Calculations on neutral Zn_{Pt} (site 1 of 3) in Sr2Pt4Zn3Al (P-4m2, #115) (simulation box of 40 atoms) with HISS yield an electronic density of states near the Fermi level (within about 0.4 eV) of 0.306 states/eV per atom.